DFT results

r2SCAN+rVV10 gives the reaction Si-O + H2O → Si-OH + H-O of one molecule with one Si-O bond in amorphous phosphosilicate with a 1:8 phosphorus-to-silicon atom ratio (represented by Si32P4O74) (one site selected for a low-lying product, d(Si–O) = 1.65 Å, ∠Si–O–P = 130°, attacked Si with 4 O neighbors, leaving O with 1 P and 1 Si) (remark: barely checked against measurements; the glass is a bond-switching model; probably about 0.2 eV too low, to judge by coupled cluster on molecules) a TS energy (relative to the isolated molecule and bare glass) of 0.59 eV and an E_a (from the molecule's lowest state next to the bond) of 1.04 eV.

ωB97X-D3(BJ) gives the gas-phase reaction RuO4 + Si(NH2)4 → RuO3(NHSi(NH2)3)(OH) (second reactant: a molecular model of an amino group; surface modeled: silicon nitride) a Hirshfeld charge q_Ru in reactant 1 of 1.07 e, an internuclear distance of the reacting H–N bond in the second reactant of 1.01 Å and a Mayer bond order (MBO) of the reactive H–N bond in the second reactant of 0.95.

PBEsol + Landauer transport predicts that interstitial N at the Σ7 (321)[-111] symmetric tilt grain boundary in CsCl-type NiAl (GB solute coverage = 3.26 atoms nm⁻²) (remark: the same calculation in r2SCAN missed its lab check on pure metals' clean boundaries; may not be converged) has a change in specific resistance relative to the clean grain boundary of 0.486 fΩ m², a RA of 1.20 fΩ m², an average electron reflection coefficient of 55.7 % and a Landauer conductance per unit area of 0.4654 ×10¹⁵ S/m².

r2SCAN with spin–orbit coupling + Boltzmann transport with a constant mean free path predicts that BaAl2Si2 (barium aluminum silicide) in I4/mmm (r2SCAN-optimized geometry) (remark: not checked against measurements) has an orbital magnetoresistance with the field perpendicular to the current (three-axis average, field × mean free path = 100 T nm) of 1.9 %, an orbital magnetoresistance with the field perpendicular to the current (three-axis average, field × mean free path = 1000 T nm) of 63 %, an orbital LMR at B × MFP = 100 T nm (mean of three axes) of 0.22 % and an orbital LMR at B × MFP = 1000 T nm (mean of three axes) of 4.9 %.

ωB97X-D3(BJ) gives gaseous TiCpCl3⁺ (doublet, cation of: trichloro(cyclopentadienyl)titanium) a lowest spin population on an individual chlorine atom from Hirshfeld analysis of 0.03 and a maximum Hirshfeld atomic spin population for Cl of 0.17.

transition-state theory on HSE06-D3(BJ)//r2SCAN+rVV10 gives 1,2-ethanedithiol adsorbed on amorphous Si3N4 film surface with NH2 and NH site densities of 4.3 and 4.3 nm⁻², respectively (in-plane cell area 1.16 nm²) (remark: not checked against measurements; one patch of a glass that a learned potential made; the slab has a lower form) an Arrhenius activation energy E_a,des for desorption of the intact molecule, T = 250 °C of 0.81 eV, a base-10 logarithm of the rate constant for desorption of the intact molecule in s⁻¹ at 150 °C of 6.8, a base-10 logarithm of the rate constant for desorption of the intact molecule in s⁻¹ at 250 °C of 8.7, a base-10 logarithm of the rate constant for desorption of the intact molecule in s⁻¹ at 350 °C of 9.9 and a base-10 logarithm of the rate constant for desorption of the intact molecule in s⁻¹ at 450 °C of 10.8.

r2SCAN meta-GGA predicts that an O interstitial (O_i) in indium gallium zinc oxide in P2/m (no cation disorder, lowest-energy defect geometry at each charge) (remark: not checked against measurements) has a V_rel (q = -2, E_F = VBM) of 5.1 Å^3, a relaxation volume (charge state -2, electron reservoir at the CBM) of -1.2 Å^3, a dΔE_f/dε for (001) in-plane biaxial strain (positive in tension), q = -2, ε_F = 0 at the VBM of -264 meV/% and a dE_f/dε (uniaxial stress ∥ [100], tensile ε > 0, q = -2, E_F = E_VBM) of -50 meV/%.

RPBE//rev-vdW-DF2 predicts that the conversion of adsorbed AlH(CH3)2Cl and adsorbed CoCl into adsorbed AlH(CH3)Cl and adsorbed Co(CH3)Cl on Al/Co-terminated CoAl(110) (remark: this method puts whole depositions too far uphill; the program warned about an electronic state) has a reaction energy with each species adsorbed separately of 0.05 eV.

PBE0-D3(BJ)//ωB97X-D3(BJ) predicts that the gas-phase dissociative electron attachment e⁻ + ZrMeF → ZrMe + F⁻ (remark: not checked against measurements; a ground state's spin is unsure) has a 0 K thermochemical limit for the reaction of 3.48 eV.

r2SCAN+rVV10 predicts that the reaction C6H13S* → C6H13* + S* at a full inhibitor layer of hexanethiol (bound by HexSH → C6H13S* + ½ H2; 6.1 per nm²) on W(110) (clean surface) (in-plane cell area 1.48 nm²) (remark: this method missed its lab check on layers' densities and losses; the reference surface relaxed to a lower form) has a ΔE‡ of 0.51 eV.

LC-ωPBE-D3(BJ)/SMD//B3LYP-D4 gives aqueous acid attack by H3O⁺ on cluster-modeled SiO2 (Si(OSiH3)(OH)F-OSiH3) with hydrolytic Si-O bond rupture (1 M etchant, 3 more waters treated explicitly, associative channel) (remark: this method missed its lab check; probably too high, as the hydronium must stay beside the bond) a G_rel of the reactant complex (RC) at 25 °C, with the infinitely separated reactants set to zero of 38.3 kJ mol⁻¹, a Gibbs energy of activation Δ‡G for TS1 measured from the isolated reactants (formation of the Si-O bond, 25 °C) of 68.7 kJ mol⁻¹, a G_rel of the 1st intermediate (adduct, T = 25 °C, referenced to separated reactants) of 69.8 kJ mol⁻¹, a free energy of the second transition state (2 hydrogen transfers) with respect to the isolated reactants at 25 °C of 81.1 kJ mol⁻¹, a Gibbs energy ΔG of the 2nd intermediate (addition complex) relative to the infinitely separated reactants at 25 °C of 77.9 kJ mol⁻¹ and a free energy of the third transition state (Si-O bond breaking) with respect to the isolated reactants at 25 °C of 83.9 kJ mol⁻¹.

PBEsol ΔSCF on r2SCAN+rVV10 geometries gives an F atom (bonded to C, and to Al of the surface) of intact adsorbed CH2F2 on a-Al2O3 (7.2 OH/nm²) (at a coverage of 0.90/nm²) (remark: its lab check passed, but had no case like this; one small patch, and a learned potential made the glass; the surface is metastable, as it has a lower form) a binding energy E_b of the fluorine 1s level with respect to the vacuum level of the surface without adsorbates (calibrated to one measured line) of 693.50 eV.

HSE06-D3(BJ)//r2SCAN+rVV10 with a CCSD(T) cluster correction predicts that the etch step (*Si)(*SiH)2SiH + HBr(g) → (*Si)(*SiH)2SiBr + H2(g) (HBr replacing H) on Si(110), with one H on each top Si atom (1.25 nm² cell) (remark: not checked against measurements; includes a rearrangement after desorption) has a desorption energy of the gas-phase product of -0.73 eV.

LAK on r2SCAN geometries predicts that a Zn atom (with a share of the trapped electrons; neighbours O at 1.94, 2.03 and 2.05 Å; nearest metal In at 2.80 Å; 1.71 Å from the defect) at an O vacancy (charge 0; the missing O was bonded to 1 In, 1 Ga and 2 Zn; nearest metals Zn at 1.7 Å, In at 1.7 Å, Ga at 2.0 Å, Zn at 2.4 Å and Zn at 3.5 Å) in amorphous In-Ga-Zn oxide (In:Ga:Zn = 2:1:3) (remark: such values missed their lab check; a learned potential made the glass; it may ionize in a larger cell; includes a lasting rearrangement of the glass; the sign means little, as η is near 1) has a QCC C_Q for Zn-67 of 21.4 MHz and a η_Q of 0.86.

HSE06 hybrid DFT gives a vacancy of P in zinc-blende GaP in F-43m (charge -2, spin 1/2, about C2 symmetry, nucleus: Ga with 4 P at 2.37 to 2.39 Å, 4.26 Å from the atom with the most spin, mean of 2 alike) (remark: this charge is never the stable one) a spin-up minus spin-down electron count in the atom's Voronoi cell of 0.029 electrons, a s-projected spin magnetization within the atom's PAW sphere of 0.011 electrons, a spin-up minus spin-down p occupation in the atom's PAW sphere of 0.012 electrons and a d-projected spin magnetization within the atom's PAW sphere of 0.002 electrons.

r2SCAN-D4//ωB97X-D3(BJ) gives the reactant complex of the gas-phase reaction MoOCl4 + Si(CH3)(OSiH3)3 → MoO(CH3)Cl3 + SiCl(OSiH3)3 (singlet; second reactant: a molecular model of a methyl; surface modeled: a low-k organosilicate) (remark: not checked against measurements) a H − H(separated reactants) at 298 K of -28.8 kJ mol⁻¹.

ωB97M-V//ωB97X-D3(BJ) predicts that gaseous GaH2(OtBu) (name: (tert-butoxo)dihydridogallium) has an E(cation//cation) − E(cation//neutral) of -0.77 eV.

PBEsol ΔSCF on r2SCAN+rVV10 geometries predicts that a C atom (in a molecule with no bond to the surface; bonded to 3 H and C; 3.5 Å above the adsorbate-free surface's top heavy atom; one of 2 alike) of intact adsorbed (3-aminopropyl)triethoxysilane on a-SiO2 with CH3 bonded to surface Si at 4.1 groups/nm² (at a coverage of 0.69/nm²) (remark: its lab check passed, but had no case like this; one small patch, and a learned potential made the glass) has a binding energy E_b of the carbon 1s level with respect to the vacuum level of the surface without adsorbates (calibrated to one measured line) of 290.10 eV.

DFT-LDA gives Mg/W co-substituted wurtzite GaN with cation-site fractions of 25% Mg and 8.33% W (stress-free, Ga32Mg12W4N48 SQS supercell, one configuration) (remark: not checked against measurements) a lattice parameter a of 3.226 Å and a c lattice parameter of 5.177 Å.

ωB97M-V//ωB97X-D3(BJ) predicts that gaseous P2H4 (name: diphosphane) has a P 3p weight in the hole orbital created by vertical ionization of 85 %, a P 3s weight in the hole orbital created by vertical ionization of 11 % and an rms radius of the hole orbital for vertical ionization of 1.9 Å.

r2SCAN meta-GGA predicts that interstitial P (P_i) diffusion in fluorite calcium difluoride (path: the lowest for long-range travel within one plane, charge -1) (remark: a rival form or path lies close; not checked against measurements) has a minimum eigenvalue of ΔP_ij = P_ij(saddle) − ⟨P_ij(ground state)⟩, averaged over orientations, P being the elastic dipole tensor (positive for expansion) of -8.5 eV, a middle eigenvalue of ΔP = P_saddle − ⟨P_ground state⟩, with ⟨ ⟩ the average over orientations (positive for lattice expansion) of -5.3 eV and a maximum eigenvalue of the elastic dipole difference P_saddle − ⟨P_gs⟩, with ⟨ ⟩ the average over orientations (positive = expansive) of 10.6 eV.

HSE06 on r2SCAN geometries gives a Ga atom (neighbours O at 1.87, 1.90, 1.92 and 2.02 Å; H at 1.67 Å; nearest metal Zn at 2.92 Å; 1.68 Å from the defect) at an O vacancy holding one H (charge +1; as H on metal; the missing O was bonded to 3 In and 1 Ga; nearest metals Ga at 1.7 Å, In at 2.3 Å, In at 2.6 Å, In at 2.7 Å and In at 3.3 Å) in amorphous oxide with a metal composition of In:Ga:Zn = 3:1:1 (remark: such values missed their lab check; a learned potential made the glass) a C_Q (e²qQ/h) of ⁷¹Ga of 6.8 MHz and a η_Q of 0.51.

DFT-LDA predicts that wurtzite AlN with Zn on 12.5% of the cation sites and Si on 12.5% of the cation sites (stress-free, one quasi-random Al36Zn6Si6N48 cell, uniform polarization reversal through the layered hexagonal structure) (remark: not checked against measurements) has a polarisation switching barrier of 250.6 meV per formula unit, a total energy change on polarization reversal with the dopant configuration frozen of -1.3 meV per formula unit and a P_s = ΔP/2 along the c axis of 138.8 μC/cm².

RPBE + transition-state theory with a kT/h prefactor gives an As dangling bond (backed by two Ga and one Al) near the interface of Al2O3 on As-terminated GaAs(001) (1.0 Å into the GaAs from interface 2, the lower As-terminated (001) face of GaAs against Al2O3, total charge 0, reaction: As-H → bare As + H in a nearby bond) (remark: one path at one site in one model; the bonds that change differ from those named; the products have a lower arrangement; not checked against measurements) a log10 of the ZPE-corrected reverse rate constant in s⁻¹ at 125 °C of 9.6 and a log10 of the ZPE-corrected reverse rate constant in s⁻¹ at 400 °C of 11.2.

r2SCAN-D4//ωB97X-D3(BJ) predicts that gaseous HfCpCl (name: chloro(cyclopentadienyl)hafnium) (remark: a ground state's spin is unsure) has a singlet–triplet splitting ΔE_ST (triplet minus singlet, no ZPE) of -0.03 eV.

collision-limit rate theory on ωB97M-V//ωB97X-D3(BJ) gives gas-phase SiH4 activation by RhH(CO)3 through oxidative addition to yield RhH2(SiH3)(CO)3 (remark: this method missed its lab check on rates; no saddle was found, and the real rate may be far lower; may be far slower at low pressure) a log10 of an upper bound on the high-pressure-limit rate coefficient in cm³ molecule⁻¹ s⁻¹ at 100 °C of -9.4, a log10 of an upper bound on the high-pressure-limit rate coefficient in cm³ molecule⁻¹ s⁻¹ at 200 °C of -9.3, a log10 of an upper bound on the high-pressure-limit rate coefficient in cm³ molecule⁻¹ s⁻¹ at 300 °C of -9.3 and a log10 of an upper bound on the high-pressure-limit rate coefficient in cm³ molecule⁻¹ s⁻¹ at 400 °C of -9.4.

r2SCAN-D4//ωB97X-D3(BJ) gives the complexed product pair [SiCl2(NH2)(CH2CH2CH3)···SiCl(OSiH3)3] from the reaction of SiCl3(CH2CH2CH3) with Si(NH2)(OSiH3)3 in the gas phase (singlet; second reactant: a molecular model of an amino group on oxide; surface modeled: silicon oxynitride) (remark: not checked against measurements) a H − H(separated reactants) at 298 K of -27.2 kJ mol⁻¹.

LC-ωPBE-D3(BJ)/SMD//B3LYP-D4 predicts that the aqueous HF + HCl etch step that breaks the Si-O bond of the SiO2 model cluster SiF3-OSiH3 (microsolvated by 3 additional H2O, c(preassociated etchant) = 1 mol/L, associative path) (remark: this method missed its lab check; the change with temperature is unreliable) has a per-bond log10 TST rate (rate in s⁻¹) for 1 M preassociated etchant at T = 80 °C of 4.7.

DFT (PBEsol) gives adsorbed atomic Cl on the (100) surface of Cu in Fm-3m (unreconstructed, with the step along [011], on the vicinal (9 -1 1) surface with terraces 11.4 Å wide, one Cl per 7.6 Å of step, with Cl in the terrace's middle, bonded to 2 Cu of the terrace) a height relative to the unrelaxed terrace of 1.88 Å and a shortest chlorine-copper distance of 2.25 Å.

HSE06 hybrid DFT predicts that P21/c HfO2 with 6.25% of the cations replaced by Pr, charge-balanced by O vacancies at 1.56% site concentration (stress-free, Hf30Pr2O63 SQS supercell, one configuration) (remark: not checked against measurements) has a shortest axis of the pseudocubic unit cell of 5.154 Å, an intermediate pseudocubic lattice constant of 5.212 Å and a largest pseudocubic lattice parameter of 5.324 Å.

HSE06 on r2SCAN geometries gives a Ga atom (neighbours O at 1.85, 1.88 and 1.89 Å; H at 1.58 Å; nearest metal Zn at 2.91 Å; 1.58 Å from the defect) at interstitial H (charge -1; as H on metal; nearest metals Ga at 1.6 Å, Ga at 2.5 Å, Zn at 2.8 Å, Zn at 2.9 Å and Zn at 3.4 Å) in amorphous oxide with a metal composition of In:Ga:Zn = 1:3:2 (remark: such values missed their lab check; a learned potential made the glass; usually not the lowest form at this charge; includes a lasting rearrangement of the glass) a C_Q (e²qQ/h) of ⁷¹Ga of -16.8 MHz and a η_Q of 0.88.

r2SCAN+rVV10//rev-vdW-DF2 gives an adsorbed layer of atomic carbon on TiSi2(131) (C54 phase, Si/Ti-terminated, cell axes a < b < c) (slab cell with a surface area of 1.11 nm²) (remark: not checked against measurements; the surface itself rearranges; lies above a mixture of thinner and denser layers in rev-vdW-DF2; may be far too high, as forms that rebuild the surface were set aside) an adlayer formation energy per adsorbate at 9.0/nm², with gaseous CH4 and H2 as reference states of 2.09 eV.